First-principles data

MACE-MPA-0 (machine-learned potential) gives SnCr<sub>2</sub>NiO<sub>6</sub> (R3) a compression modulus of 193 GPa.